DFT results

We ran LAK with a full core hole on r2SCAN geometries on an O atom (neighbours Zn at 1.84 Å (which has 3 O), Zn at 1.94 Å (5 O), In at 2.03 Å (6 O)) in amorphous InGaZnO4 (cooled at 270 K/ps) (defect-free, quenched sample 3, 1 eV broadening, energy scale calibrated to ZnO's measured peak) (remark: such values missed their lab check; a learned potential made the glass) and found that its onset of the O K-edge absorption (where the cross-section reaches 0.25 Mb) is 531.32 eV, its centroid of the O K-edge absorption (over 528 to 548 eV) is 538.54 eV, its peak energy of the O K-edge absorption (1st of 3 peaks) is 533.6 eV, its peak energy of the O K-edge absorption (2nd of 3 peaks) is 537.7 eV and its peak energy of the O K-edge absorption (3rd of 3 peaks) is 541.0 eV.